Calculated properties

## bare tetragonal SrTiO3(001), SrO-ended, ordered monolayer of the amine C8H19N (R-NH2 → RNH2*, R = octyl)
rev-vdW-DF2 results
remark: not checked against measurements; a small difference, which magnifies errors
grafting energy per additional molecule between grafting densities of 3.30 and 4.95 nm⁻² (negative = favourable): -1.4 eV

## O adatom on the Mo(321) surface with an initial C₆H₆ areal density of 1.2 nm⁻², slab cell with a surface area of 1.67 nm²
optB88-vdW//rev-vdW-DF2 results
remark: the same calculation in rev-vdW-DF2 missed its lab check on clean surfaces; the clean surface's cell may differ in width
adsorption energy difference from the bare surface (positive if weaker): -0.19 eV